TiZn₂O₄ in P4₃22, No. 95, Zn_Ti / the study of a defect (r2SCAN, against HSE06's band edges) / defect's formation energy in mid-gap, under the growth that favours it 1.28 eV
PbZrO4 in P2/c, interstitial H / the study of a defect (r2SCAN+rVV10, against HSE06's band edges, with one trapped carrier's self-interaction removed) / defect's formation energy in mid-gap, under the growth that favours it -0.13 eV
InAlN2 in Pmc21, Cu on In's site / the study of a defect (r2SCAN, against HSE06's band edges) / defect's formation energy in mid-gap, under the growth that favours it 3.36 eV
AlS in R3m, No. 160, Coᵢ / the study of a defect (r2SCAN+rVV10, against HSE06's band edges) / defect's formation energy in mid-gap, under the growth that favours it 1.76 eV / interstitial's formation energy in mid-gap, from its element 0.24 eV
MgAs₂ in I4₁22, No. 98, Zr_As / the study of a defect (r2SCAN, against HSE06's band edges) / defect's formation energy in mid-gap, under the growth that favours it 4.23 eV
BiSbTe₃ in P2/m, No. 10, Znᵢ / the study of a defect (r2SCAN+rVV10, against HSE06's band edges) / defect's formation energy in mid-gap, under the growth that favours it 1.15 eV / interstitial's formation energy in mid-gap, from its element 0.30 eV
magnesite (MgCO₃), B_C / the study of a defect (r2SCAN+rVV10, against HSE06's band edges, with one trapped carrier's self-interaction removed) / defect's formation energy in mid-gap, under the growth that favours it -0.12 eV
RhSbAs in P2₁/c, No. 14, Hᵢ / the study of a defect (r2SCAN+rVV10, against HSE06's band edges) / defect's formation energy in mid-gap, under the growth that favours it 1.48 eV
BeTe in F-43m, Ag on Be's site / the study of a defect (r2SCAN, against HSE06's band edges) / defect's formation energy in mid-gap, under the growth that favours it 0.28 eV
chalcopyrite ZnSiAs2 in I-42d, Si on Zn's site / the study of a defect (r2SCAN, against HSE06's band edges) / defect's formation energy in mid-gap, under the growth that favours it 1.66 eV
Ir3Si5 in P21/c, interstitial Pd / the study of a defect (r2SCAN, against HSE06's band edges) / defect's formation energy in mid-gap, under the growth that favours it 1.18 eV / interstitial's formation energy in mid-gap, from its element 0.34 eV
ZnMg₂S₃ in Cc, No. 9, Bi_S / the study of a defect (r2SCAN, against HSE06's band edges) / defect's formation energy in mid-gap, under the growth that favours it 2.35 eV
InZnAsSe in R3m, No. 160, In-site vanadium / the study of a defect (r2SCAN+rVV10, against HSE06's band edges) / defect's formation energy in mid-gap, under the growth that favours it 0.95 eV
InCdPS in R3m, No. 160, N_S / the study of a defect (r2SCAN+rVV10, against HSE06's band edges) / defect's formation energy in mid-gap, under the growth that favours it 2.32 eV
ordered W₀.₇₅Mo₀.₂₅Se₂ in P-6m2, No. 187, Sb_Se / the study of a defect (r2SCAN+rVV10, against HSE06's band edges) / defect's formation energy in mid-gap, under the growth that favours it 0.66 eV
tausonite (TiSrO₃), F_O / the study of a defect (r2SCAN, against HSE06's band edges) / defect's formation energy in mid-gap, under the growth that favours it -1.55 eV